La2O5Ti in Pnma, no. 62, substitutional Nb impurity at the Ti site by HSE06 → transition level below conduction band (0/-1) 0.58 eV
La2NiIrGa in P4/nmm by r²SCAN → quadrupole coupling size (Ir) 291 MHz, highest NQR line (Ir) 145 MHz